DFT results

Cr2Al, (110) film, about 8 Å thick by DFT (LDA) (remark: doubtful) -> electronic DOS in a window of about ±0.2 eV centered on the Fermi energy 0.746 states/eV per atom